According to DFT (PBEsol), an indium atom occupying a hafnium lattice site (In_{Hf}) in tetragonal strontium hafnium oxide (I4/mcm, No. 140) (1-in-6 replacement) has a net spin moment of the cell of 0.979 μB and a largest spin moment on one atom of 0.169 μB.
According to rVV10, a scandium atom occupying a hafnium lattice site (Sc_{Hf}) (10-fold site) in Hf₃Te₂ (I4/mmm, No. 139) (1-in-15 replacement) has a substitution energy of 0.14 eV.
According to optB88-vdW, MgCrAlO4 (Imma) (remark: doubtful: it includes the strain energy of another functional's geometry) has a formation energy of -2.71 eV per atom.
According to DFT (r2SCAN), a lead atom occupying a silver lattice site (Pb_{Ag}) in Ag₂CdGeS₄ (I4̄2m, No. 121) (1-in-8 replacement) has a lattice constant a of 5.651 Å, a lattice constant c of 11.94 Å, a mean distance from the doped site to its 4 nearest neighbours of 2.817 Å and a change in volume per atom of 3.561 %.
At the optB88-vdW level, neutral interstitial phosphorus (Pᵢ) in In₂AlP₃ (C222, No. 21) (24-atom supercell) shows a calculated widest gap near the Fermi level of 0.236 eV and a calculated gap between filled and empty levels of 0.000 eV.
According to DFT (PBEsol), a (010) slab of ordered Hg₀.₅Zn₀.₅S (Pna2₁, No. 33) (film thickness 15.9 Å) has a surface energy of 0.33 J/m².
At the BEEF-vdW level, a (112̄0) slab of Hf₃Co₂NiSi₃ (P3m1, No. 156) (film thickness 3.9 Å) shows a work function of 3.64 eV.
According to r²SCAN-L, ordered Ca₂IrRhAl₀.₅Ga₀.₅ (C2, No. 5) (remark: doubtful: it includes the strain energy of another functional's geometry) has an energy of mixing from Ca2IrRhGa and Ca2IrRhAl in the Imm2 structure of 0.137 meV/atom.
At the DFT (PBEsol) level, the neutral hydrogen interstitial (Hᵢ) in RbBeCl₃ (C2/m, No. 12) (30-atom supercell) shows a net spin moment of the cell of 1 μB and a largest spin moment on one atom of 0.680 μB.
At the DFT (LDA) level, Re substituting for Mo (site 2 of 4) in a sheet of TiMo4S8Se2 (1 in 8) (remark: doubtful) shows a work function of 5.68 eV.
According to r²SCAN+D3(BJ), an atomically thin sheet of RhNbSe₂Te₂ (Pm, No. 6) (1 monolayer) has a formation energy of -0.53 eV per atom.
According to DFT (PBEsol), a (0001)-oriented film of Sc₃Zr (approximately 8 Å thick) has a lattice constant a of 6.497 Å, a mean distance to the nearest neighbour of 3.069 Å and a height between the outermost atoms of 4.943 Å.
According to DFT (PBEsol), a cesium atom occupying a rubidium lattice site (Cs_{Rb}) (next to 4 Au and 2 Br) in Rb₃AuBr₂ (I4/mmm, No. 139) (1-in-15 replacement) has a substitution energy of -0.11 eV.
At the DFT (r2SCAN) level, a neutral Cu vacancy (site 1 of 3) in Mg4RhCu3 (P4/mmm) (32-atom cell) shows a density of states within about 0.4 eV of the Fermi level of 0.378 states/eV per atom.
According to DFT (r2SCAN), Au substituting for Cd in CdZn3S2Se2 (Cm) (1 in 4) has a lattice constant a of 13.25 Å, a lattice constant b of 3.960 Å, a lattice constant c of 6.887 Å, a mean distance from the doped site to its 4 nearest neighbours of 2.532 Å and a change in volume per atom of -0.910 %.
According to DFT (PBEsol), a (100) slab of ZrCuGeAs (P4/nmm, No. 129) (film thickness 5.5 Å) has a work function of 4.58 eV.